First-principles data

Formula	Space group	Case	Theory	Remark	Result	observed
AlB2-type manganese diboride	-	-	PBEsol+SOC	-	calculated band gap 0.00 eV	band gap = 0 eV (a metal, no gap)
orthorhombic V2MoO8	Cmm2, orthorhombic	-2.25% [010] uniaxial strain, lateral dimensions fixed	PBEsol	-	calculated band gap 0.82 eV	-
rhombohedral TiSnPtS6	R3, rhombohedral	-	HSE06+D3(BJ)	-	V/N 19.5 Å3/atom	-
monoclinic K3AgZn2Se4	Cm, monoclinic	-	r2SCAN	-	total (electronic + ionic) dielectric constant 10.9	-
monoclinic SrZn2Bi2	C2/m, monoclinic	-	SevenNet-l3i5 (machine-learned potential)	-	V/N 30.5 Å3/atom	-
Li3Cl2At	Imm2	+2.4% biaxial strain in the (001) plane	rev-vdW-DF2	-	strain energy E_s 0.590 meV/atom; avg. in-plane stress (+ = tension) 0.144 GPa	-
CsBe4P3	P4/mmm	+2% uniaxial strain along [100]	DD-r2SCANH	-	calculated min. direct gap 1.626 eV	-
tetragonal TiS2 (titanium disulfide)	P4_2/mnm, tetragonal	at p = 2 GPa	HSE06	without LO-TO splitting	top zone-centre optical mode 425 cm^-1	-